Calculated properties

Compound & Case & Functional & Remark & Result \\
\hline
atomic O adsorbed on dried amorphous SiO2, with strained, exposed Si and 1.4 free OH per nm² & coverage 0.69 per nm² & HSE06-D3//r2SCAN+rVV10 & the same calculation in r2SCAN+rVV10 missed its lab check; one small patch, and a learned potential made the glass; the surface is metastable, as it has a lower form; a bond of the surface opens & ΔE$_{ads}$ (negative means binding) -2.33 eV; E$_{ads}$ (vs. ½ O$_{2}$) 0.39 eV \\
Cl/β-Si$_{3}$N$_{4}$(10$\bar{1}$0) (bare surface) & coverage 0.76 per nm² & ωB97M-V//r2SCAN+rVV10 & not checked against measurements & ΔE$_{ads}$ (negative means binding) -4.06 eV; E$_{ads}$ (vs. ½ Cl$_{2}$) -2.81 eV \\